HfO2 (P42/nmc), cleavage on the (100) plane, tetragonal structure, cut between atomic planes 1.79 Å apart, with Hf and O outermost on both sides / DFT (r2SCAN) / traction at a rigid opening displacement of 1.4 Å: 16.5 GPa / traction at a rigid opening displacement of 1.9 Å: 8.60 GPa / traction at a rigid opening displacement of 2.6 Å: 3.30 GPa / traction at a rigid opening displacement of 3.6 Å: 0.84 GPa
Cu (copper) (Fm-3m), (111) cleavage through a layer of substitutional Al on Cu sites, 2.01 Al per nm² or 1 per 9 primitive cells of the plane, neutral cell, cut between atomic planes 2.06 Å apart / DFT (r2SCAN) / traction at a rigid opening displacement of 0.25 Å: 18.6 GPa / traction at a rigid opening displacement of 0.45 Å: 22.0 GPa / traction at a rigid opening displacement of 0.65 Å: 21.0 GPa / traction at a rigid opening displacement of 0.9 Å: 17.5 GPa / traction at a rigid opening displacement of 1.4 Å: 10.4 GPa / traction at a rigid opening displacement of 2.2 Å: 3.85 GPa
Mo (molybdenum) (Im-3m), (100) cleavage through a layer of substitutional Cd on Mo sites, 2.52 Cd per nm² or 1 per 4 primitive cells of the plane, neutral cell, cut between atomic planes 1.58 Å apart / DFT (r2SCAN) (remark: r2SCAN probably overstates the clean faces' magnetism) / traction at a rigid opening displacement of 0.25 Å: 25.9 GPa / traction at a rigid opening displacement of 0.45 Å: 34.8 GPa / traction at a rigid opening displacement of 0.65 Å: 36.8 GPa / traction at a rigid opening displacement of 0.9 Å: 34.0 GPa / traction at a rigid opening displacement of 1.4 Å: 23.9 GPa / traction at a rigid opening displacement of 2.2 Å: 10.7 GPa
BaTiO3 (barium metatitanate) (P4mm), mode I cleavage on (110), tetragonal perovskite structure, a cut that shares one atomic plane's atoms between the two sides, with O outermost on both sides / DFT (r2SCAN) (remark: in r2SCAN the structure is unstable, or nearly so, even before it's strained; this cut was chosen for its relaxed work, and a flat one may break fewer bonds) / traction at a rigid opening displacement of 1.05 Å: 22.4 GPa / traction at a rigid opening displacement of 1.4 Å: 15.8 GPa / traction at a rigid opening displacement of 1.9 Å: 8.49 GPa / traction at a rigid opening displacement of 2.6 Å: 3.31 GPa / traction at a rigid opening displacement of 3.6 Å: 0.86 GPa
Ir (iridium) (Fm-3m), (111) cleavage through a layer of substitutional Pb on Ir sites, 3.91 Pb per nm² or 1 per 4 primitive cells of the plane, neutral cell, cut between atomic planes 2.22 Å apart / DFT (r2SCAN) / traction at a rigid opening displacement of 0.25 Å: 28.4 GPa / traction at a rigid opening displacement of 0.45 Å: 32.3 GPa / traction at a rigid opening displacement of 0.65 Å: 29.4 GPa / traction at a rigid opening displacement of 0.9 Å: 23.1 GPa / traction at a rigid opening displacement of 1.4 Å: 11.9 GPa / traction at a rigid opening displacement of 2.2 Å: 3.53 GPa
GaN (gallium mononitride) (P6_3mc), (10-10) cleavage with Li occupying interstitial sites on the fracture plane, wurtzite structure, 1.51 Li per nm² or 1 per 4 primitive cells of the plane, neutral cell, cut between atomic planes 1.84 Å apart, with Ga and N outermost on both sides / DFT (r2SCAN) / traction at a rigid opening displacement of 0.25 Å: 29.7 GPa / traction at a rigid opening displacement of 0.45 Å: 33.5 GPa / traction at a rigid opening displacement of 0.65 Å: 30.9 GPa / traction at a rigid opening displacement of 0.9 Å: 26.0 GPa / traction at a rigid opening displacement of 1.4 Å: 12.8 GPa / traction at a rigid opening displacement of 2.2 Å: 3.76 GPa
TaN (tantalum(III) nitride) (P-62m), mode I cleavage on (10-11), ε-phase structure, cut between atomic planes 0.53 Å apart, with N outermost on both sides / DFT (r2SCAN) (remark: r2SCAN probably overstates the clean faces' magnetism) / traction at a rigid opening displacement of 1.4 Å: 16.2 GPa / traction at a rigid opening displacement of 1.9 Å: 7.15 GPa / traction at a rigid opening displacement of 2.6 Å: 2.67 GPa / traction at a rigid opening displacement of 3.6 Å: 0.69 GPa
BP (boron monophosphide) (F-43m), mode I cleavage on (100), cut between atomic planes 1.13 Å apart, with P outermost on one side and B on the other / DFT (r2SCAN) / traction at a rigid opening displacement of 1.4 Å: 22.6 GPa / traction at a rigid opening displacement of 1.9 Å: 7.58 GPa / traction at a rigid opening displacement of 2.6 Å: 2.33 GPa / traction at a rigid opening displacement of 3.6 Å: 0.54 GPa
TiN (Fm-3m), cleavage through a sheet of Zr on Ti sites in the (100) plane, 2.79 Zr per nm² or 1 per 4 primitive cells of the plane, neutral cell, cut between atomic planes 2.12 Å apart, with Ti and N outermost on both sides / DFT (r2SCAN) / traction at a rigid opening displacement of 0.25 Å: 27.3 GPa / traction at a rigid opening displacement of 0.38 Å: 29.7 GPa / traction at a rigid opening displacement of 0.45 Å: 29.4 GPa / traction at a rigid opening displacement of 0.65 Å: 25.3 GPa / traction at a rigid opening displacement of 0.9 Å: 18.3 GPa / traction at a rigid opening displacement of 1.4 Å: 7.38 GPa
ZrC (zirconium(IV) carbide) (Fm-3m), mode I cleavage on (210), cut between atomic planes 1.05 Å apart, with Zr and C outermost on both sides / DFT (r2SCAN) / traction at a rigid opening displacement of 0.15 Å: 19.9 GPa / traction at a rigid opening displacement of 0.3 Å: 30.8 GPa / traction at a rigid opening displacement of 0.45 Å: 35.9 GPa / traction at a rigid opening displacement of 0.6 Å: 37.2 GPa / traction at a rigid opening displacement of 0.8 Å: 35.5 GPa / traction at a rigid opening displacement of 1.05 Å: 30.7 GPa
AlN (aluminium nitride) (P6_3mc), (10-10) cleavage through a layer of substitutional Si on Al sites, wurtzite structure, 1.62 Si per nm² or 1 per 4 primitive cells of the plane, neutral cell, cut between atomic planes 1.79 Å apart, with Al and N outermost on both sides / DFT (r2SCAN) / traction at a rigid opening displacement of 0.25 Å: 36.7 GPa / traction at a rigid opening displacement of 0.4 Å: 41.1 GPa / traction at a rigid opening displacement of 0.45 Å: 40.3 GPa / traction at a rigid opening displacement of 0.65 Å: 36.4 GPa / traction at a rigid opening displacement of 0.9 Å: 29.7 GPa / traction at a rigid opening displacement of 1.4 Å: 16.5 GPa
Ga2O3 (gallium sesquioxide) (R-3c), mode I cleavage on (0001), corundum-type structure, cut between atomic planes 0.60 Å apart, with Ga outermost on both sides / DFT (r2SCAN) / traction at a rigid opening displacement of 1.05 Å: 27.6 GPa / traction at a rigid opening displacement of 1.4 Å: 18.9 GPa / traction at a rigid opening displacement of 1.9 Å: 9.42 GPa / traction at a rigid opening displacement of 2.6 Å: 3.70 GPa / traction at a rigid opening displacement of 3.6 Å: 1.14 GPa
SiO2 (silicon(IV) oxide) (P3_121), mode I cleavage on (01-12), α-quartz structure, cut between atomic planes 0.23 Å apart, with O outermost on one side and Si on the other / DFT (r2SCAN) (remark: the indices depend on the axes' setting, which may be turned 180° about c from the usual one) / traction at a rigid opening displacement of 1.4 Å: 25.4 GPa / traction at a rigid opening displacement of 1.9 Å: 11.6 GPa / traction at a rigid opening displacement of 2.6 Å: 1.72 GPa / traction at a rigid opening displacement of 3.6 Å: 0.34 GPa